Simulation summary

## CeNiGe (space group Pnma)
DFT (r2SCAN) results
magnetic moment per atom: 0.00 μB per atom

## CuBe<sub>2</sub>O<sub>2</sub>F (space group P6<sub>3</sub>/mmc)
DD-r²SCANH with spin-orbit coupling results
calculated VBM–CBM gap: 4.28 eV